{"compound": "La2NiSi6", "space_group": "Amm2", "method": "DFT-PBE", "calculated electronic band gap [eV]": 0.0}
{"compound": "ordered Ge0.875Si0.125", "space_group": "C2/m", "method": "HSE06@PBE", "calculated electronic band gap [eV]": 0.7}
{"compound": "SrMgSe2", "space_group": "R-3m", "system": "-2.25% biaxial strain in the (0001) plane, other dimensions held", "method": "HSE06@PBE", "calculated electronic band gap [eV]": 3.1}
{"compound": "PbSSeSn", "space_group": "Pm", "system": "-3% biaxial strain in the (001) plane", "method": "GW (G₀W₀@PBE)", "calculated electronic band gap [eV]": 0.3}
{"compound": "ordered Ge0.5Si0.5O2", "space_group": "I-4m2", "method": "mBJ", "calculated electronic band gap [eV]": 5.1}
{"compound": "BaS", "space_group": "P63/mmc", "system": "+0.8% uniaxial strain along [1-100]", "method": "PBE+D3", "calculated electronic band gap [eV]": 2.3, "observed": "unstrained BaS (NaCl type, Fm-3m): band gap = 3.81 eV (single crystal, 2 K, indirect, X conduction band to Gamma valence band)"}
{"compound": "Li3NO4", "space_group": "Pnma", "method": "HSE06@PBE", "calculated electronic band gap [eV]": 7.5}
{"compound": "Ni2CuIn", "space_group": "F-43m", "method": "AM05", "calculated electronic band gap [eV]": 0.0}